orthorhombic Ni3B (Pnma) (species: O2) was studied in r²SCAN, where its energy release (−ΔE) on reactive uptake of O2 equals 7.19 eV per molecule and its first-step gravimetric O2 capacity equals 12.8 %.

Within r²SCAN+U, NbV3O8 (Amm2) (species: O2) is found to have an energy release (−ΔE) on reactive uptake of O2 of 3.49 eV per molecule and a first-step gravimetric O2 capacity of 4.3 %.

Ti3AlN (Cmcm) (species: O2) was studied in r²SCAN, where its energy release (−ΔE) on reactive uptake of O2 equals 10.79 eV per molecule and its first-step gravimetric O2 capacity equals 4.3 %.

Within r²SCAN, hexagonal YPdPb (P-62m) (species: O2) is found to have an energy release (−ΔE) on reactive uptake of O2 of 10.49 eV per molecule and a first-step gravimetric O2 capacity of 4.5 %.